[r2SCAN+rVV10] 4-layer WS2 with AbA BcB CbC BaB stacking, stacking listed bottom to top, anions in uppercase: van der Waals gap between the facing atomic planes of layers 1 and 2 from the bottom = 3.129 Å, van der Waals gap between the facing atomic planes of layers 2 and 3 from the bottom = 3.129 Å, van der Waals gap between the facing atomic planes of layers 3 and 4 from the bottom = 3.129 Å
[DFT (LDA)] 5-layer stack of BN in Ab Bc Cb Ac Ca stacking, stacking listed bottom to top, anions in uppercase (remark: not checked against measurements): van der Waals gap between the facing atomic planes of layers 1 and 2 from the bottom = 3.227 Å, van der Waals gap between the facing atomic planes of layers 2 and 3 from the bottom = 3.260 Å, van der Waals gap between the facing atomic planes of layers 3 and 4 from the bottom = 3.229 Å, van der Waals gap between the facing atomic planes of layers 4 and 5 from the bottom = 3.247 Å